{"compound": "SnPb₄S₃Se₂", "space_group": "#8", "system": "P on the Se site (next to 6 Pb), 1 in every 6 substituted", "method": "LDA", "theoretical energy gap between occupied and unoccupied states [eV]": 0.000}
{"compound": "CsCl-type AlPd", "system": "vanadium on the Al site, 1 in every 16 substituted", "method": "r²SCAN", "near-Fermi-level density of states (DOS, window half-width ≈ 0.4 eV) [states/eV per atom]": 0.373, "spin polarisation near the Fermi level [%]": 14.50, "net μ_spin per cell [μ_B]": 3.391, "max. atomic spin moment m_s [μ_B]": 2.553}